Calculated properties

| crystal | symmetry | system | theory | remark | result |
|---|---|---|---|---|---|
| C7NTi8 | Fm-3m | - | r2SCAN | - | shear modulus 206 GPa; Young's modulus 492 GPa |
| PtSeCl | Pmmn | - | rev-vdW-DF2 | - | net magnetic moment 0.00 μB/atom |
| (100) Cl6Cu2Re surface | Pnn2 | slab: large | the study of adsorption in HSE06+D4 (starting from r2SCAN+rVV10's structures) | - | adsorption energy of CO by HSE06+D4 -0.79 eV |
| F2O4SnTe | Pbcn | - | r2SCAN+rVV10 | - | volume 12.4 Å³/atom |
| Lu2Te3 | R-3m | - | r2SCAN | - | formation energy -1.49 eV/atom |
| Mg9O12V2 | C2/m | - | r2SCAN | - | bulk modulus 160 GPa |
| BeO4Zn3 | I-42m | sodium interstitial (Na(i)) | a hydrogen-like model (on r2SCAN's band mass) | a hydrogen-like estimate | defect's donor level, below the conduction-band bottom 0.05 eV; defect's deepest level, from the nearer band edge 0.05 eV |
| SbTeF7 | P1 | - | r2SCAN+rVV10 | - | density 4.76 g/cm³; energy above competing phases 14 meV/atom; cohesive energy 3.64 eV/atom |
| Be2SSe | I-42d | phosphorus-for-sulfur substitution (PS) | r2SCAN, against HSE06's band edges | - | height of P's acceptor level above the valence-band top 1.18 eV; defect's deepest level, from the nearer band edge 1.18 eV |
| Al2CuN4P | I-4 | - | r2SCAN | - | bulk modulus 224 GPa |
| Sc33As8S32 | C2/m | - | r2SCAN+rVV10 | - | density 3.54 g/cm³; energy above competing phases 63 meV/atom; cohesive energy 5.63 eV/atom; states at Fermi level 0.27 per eV per atom |
| O5Sc2Se | P21/c | - | r2SCAN | - | bulk modulus 94 GPa |
| BrI2Li3 | Cmc21 | - | HSE06 | - | calculated band gap 5.53 eV |
| Cr8Mn | I4/mmm | - | PBEsol | - | bulk modulus 249 GPa |
| Cu3Au-type Pt3Sc | - | - | r2SCAN with the RPA's correction | - | mean energy of a set of vacancies with the RPA's correction 2.11 eV |
| Gd3In5 | Cmcm | (001) surface | r2SCAN | - | surface energy 1.03 J/m2 |